DFT results

Formula; Symmetry; Theory; Effective mass of conduction electrons within the a–b plane [m0]; Effective electron mass in the c direction [m0]
Cs3K2HgF9 (cesium potassium mercury fluoride); P-3m1; r2SCAN; 13; 14